Calculated properties

crystal; space group; case; functional; result
In2Ge2O7; Fd-3m; Pt substituting for In, 1 in 8; TASK; "total magnetization of the cell 1 Bohr magnetons; largest on-site spin moment 0.659 Bohr magnetons"
hexagonal Au2Ba3CuMg3; #189; -; r²SCAN; ΔH_f -0.38 eV per atom
Ti2IrNiCu2Al2; P-4m2; neutral Ni-on-Cu antisite (site 2 of 2), 32-atom cell; HSEsol; D(E) averaged from about 0.4 eV below to about 0.4 eV above E_F 0.433 states/eV per atom
CaSb2O4; C2/m; sheet, 2 layers; HISS; computed electronic band gap 4.13 eV